BaPd₈P₂ (#12) | GGA-PBEsol | density of electronic states g(E) within roughly 0.4 eV on either side of the Fermi level 0.426 states/eV per atom
Ag₂In₂SSe₃ (#5), Cl_S center, 1 in 4 | HSE (remark: doubtful: it includes the strain energy of another functional's geometry) | substitutional energy 0.70 eV
Sc₄BBrCl₄ (#12), (010) slab, 3.6 Å film | r²SCAN | electron affinity χ 2.63 eV
Ta₂NbB₆ (#162) | WC | density of electronic states g(E) within roughly 0.4 eV on either side of the Fermi level 0.323 states/eV per atom
TiHf₂NbTe₈ (#1), P_Te center (site 8 of 8), 1 in 16 | rev-vdW-DF2 | substitutional energy 0.21 eV
Ti₂MoNi (#123) | EAM (force field) | isotropic shear modulus μ (Hill approximation) 59.96 GPa | polycrystalline Young's modulus (Hill) 157.3 GPa | elastic tensor component C11 199.7 GPa | elastic tensor component C12 112.6 GPa | elastic tensor component C13 117.6 GPa | elastic tensor component C33 164.9 GPa
Ti₂TaCo₃ (#123), Hf_Ti center, 1 in 8 | GGA-PBEsol | cell length a 2.894 Å | lattice parameter c 9.398 Å | mean dopant-site bond length (CN = 8) 2.568 Å | relative change in volume per atom 1.668 %
CsLiCd3O4 (Cm), (010) surface, 5.6 Å film | HSE (remark: doubtful: it includes the strain energy of another functional's geometry) | surface energy γ 0.70 J m-2